[spin-polarised G₀W₀@r2SCAN+U (with PBEsol+U's spin-orbit coupling added)] spinel Fe2MnO4 [Fd-3m], start: r²SCAN+U: bandgap from single-shot GW on top of r²SCAN+U with SOC = 1.74 eV, splitting between majority- and minority-spin conduction band minima (r²SCAN+U+G0W0, SOC included) = 2.14 eV, onset of empty d states above the conduction band bottom in r2SCAN+U-based G0W0 with spin-orbit interaction = 0.00 eV